With MACE-MPA-0 (machine-learned potential), we obtain for KNaUCl6 (Cm) a min. optical phonon freq. at Γ (imag. as negative) of 25.65 cm⁻¹.

With r2SCAN+D3(BJ), we obtain for CsScH₂P₂O₈ (P2₁/c) (+4.5% uniaxial strain along [100], other dimensions held) a min. optical phonon freq. at Γ (imag. as negative) of 34.40 cm⁻¹, an orientationally averaged electronic relative permittivity ε_r,∞ of 2.696 and a directionally averaged long-wavelength refractive index of 1.642.

Calculations on Mn₃Fe₃Co₂Ni₂ (P4mm) with SevenNet-l3i5 (machine-learned potential) yield a min. optical phonon freq. at Γ (imag. as negative) of 60.40 cm⁻¹.

With PET-OMat-S (machine-learned potential), we obtain for MoCd₆ (Fm3̄m) a min. optical phonon freq. at Γ (imag. as negative) of 39.80 cm⁻¹.

With LDA, we obtain for PbAs₂S₄ (R3̄m) a min. optical phonon freq. at Γ (imag. as negative) of 51.46 cm⁻¹.

Calculations on MgCdHgSe₃ (C222₁) with PET-MAD-S 1.6+D3(BJ) (machine-learned potential) yield a min. optical phonon freq. at Γ (imag. as negative) of 15.93 cm⁻¹.

With PBEsol, we obtain for TiNbInC (P3̄m1) a min. optical phonon freq. at Γ (imag. as negative) of 67.52 cm⁻¹.

Calculations on Sr2UNiO6 (Fm-3m) with PBEsol yield a min. optical phonon freq. at Γ (imag. as negative) of -156.7 cm⁻¹.

With SevenNet-l3i5 (machine-learned potential), we obtain for PdNi₆In₃Sn₂ (P3̄m1) a min. optical phonon freq. at Γ (imag. as negative) of 33.83 cm⁻¹.

With PBEsol, we obtain for Ni2TaAl (P4/mmm) a min. optical phonon freq. at Γ (imag. as negative) of 142.1 cm⁻¹.

Calculations on ordered AlAs₀.₈Sb₀.₂ (Imm2) with GFN1-xTB (tight binding) yield a min. optical phonon freq. at Γ (imag. as negative) of -26.15 cm⁻¹.

Calculations on C₇H₁₀O₅ (P2₁) (at 6 GPa) with HSE06+D3(BJ) yield a min. optical phonon freq. at Γ (imag. as negative) of 67.20 cm⁻¹.

With PET-MAD-S 1.6 (machine-learned potential), we obtain for La4ZnAg5 (Amm2) a min. optical phonon freq. at Γ (imag. as negative) of 33.33 cm⁻¹.

With PET-OMAD-S (machine-learned potential), we obtain for Ga₂Al₄AsSb₅ (P3m1) a min. optical phonon freq. at Γ (imag. as negative) of 30.46 cm⁻¹.

With MACE-MPA-0 (machine-learned potential), we obtain for AsNi2GaO6 (R3) a min. optical phonon freq. at Γ (imag. as negative) of 160.7 cm⁻¹.

Calculations on alpha-NbO2 (I41/a) (+3.6% shear strain between [001] and [110]) with MACE-MPA-0 (machine-learned potential) yield a min. optical phonon freq. at Γ (imag. as negative) of 67.43 cm⁻¹.

Calculations on COS (R3m) (at 1 GPa) with PET-OMat-S+D3(BJ) (machine-learned potential) yield a min. optical phonon freq. at Γ (imag. as negative) of 136.1 cm⁻¹.

With PET-OMat-S (machine-learned potential), we obtain for IrCo₄ (C2/m) a min. optical phonon freq. at Γ (imag. as negative) of 125.9 cm⁻¹.

With BLYP, we obtain for HfMnRhGe (F4̄3m) a min. optical phonon freq. at Γ (imag. as negative) of 154.2 cm⁻¹.

With PBEsol, we obtain for ordered Sn₀.₂₅Si₀.₇₅O₂ (C2) (+1.5% biaxial strain in the (001) plane) a min. optical phonon freq. at Γ (imag. as negative) of 66.52 cm⁻¹, an orientationally averaged electronic relative permittivity ε_r,∞ of 2.476 and a directionally averaged long-wavelength refractive index of 1.574.

With GFN1-xTB (tight binding), we obtain for InAl₃As₃Bi (Amm2) a min. optical phonon freq. at Γ (imag. as negative) of -55.43 cm⁻¹.

Calculations on TaMnPt₂ (I4/mmm) with PET-OMat-S (machine-learned potential) yield a min. optical phonon freq. at Γ (imag. as negative) of 102.1 cm⁻¹.

Calculations on C₆H₂B₂Cl₂O₄ (P1̄) with r2SCAN+D3(BJ) yield a min. optical phonon freq. at Γ (imag. as negative) of 50.61 cm⁻¹.

Calculations on Pd₆AuCu₂Sn₃ (Pmmm) (-1.5% biaxial strain in the (010) plane) with SevenNet-0 (machine-learned potential) yield a min. optical phonon freq. at Γ (imag. as negative) of 24.67 cm⁻¹.

With GFN1-xTB (tight binding), we obtain for ZrWMo₂S₈ (P6̄m2) (remark: doubtful: it relaxed to a cell whose proportions differ from the given one's by over 8%) a min. optical phonon freq. at Γ (imag. as negative) of 15.49 cm⁻¹.

With PET-OMAD-S (machine-learned potential), we obtain for LaRuC₂ (P4₁) a min. optical phonon freq. at Γ (imag. as negative) of 51.58 cm⁻¹.

With HSE06, we obtain for Mo3InC2 (P63/mmc) a min. optical phonon freq. at Γ (imag. as negative) of 34.94 cm⁻¹.

Calculations on Na₃K₃Zn₂NiO₆ (P31m) with PET-OMat-S (machine-learned potential) yield a min. optical phonon freq. at Γ (imag. as negative) of -110.4 cm⁻¹.

With GFN1-xTB (tight binding), we obtain for Ru (-0.8% biaxial strain in the (0001) plane) a min. optical phonon freq. at Γ (imag. as negative) of 158.6 cm⁻¹.

Calculations on TlCuSe (P63/mmc) with PET-MAD-S 1.6 (machine-learned potential) yield a min. optical phonon freq. at Γ (imag. as negative) of 29.88 cm⁻¹.

Calculations on Fr2NaLiS2 (P-4m2) with PET-MAD-S 1.6 (machine-learned potential) yield a min. optical phonon freq. at Γ (imag. as negative) of 39.78 cm⁻¹.

With r2SCAN, we obtain for ZrV₂N (P4/nmm) a min. optical phonon freq. at Γ (imag. as negative) of 89.92 cm⁻¹.